| compound | space group | functional | result |
|---|---|---|---|
| Bi2TaO5 | P21/c | r²SCAN+rVV10 | cell volume per atom 15.1 Å³/atom |
| 3R-NbSe2 | R3m | r²SCAN+DMFT on the frontier bands at 600 K | instantaneous local magnetic moment along one axis from DMFT on the frontier bands 0.96 μ_B |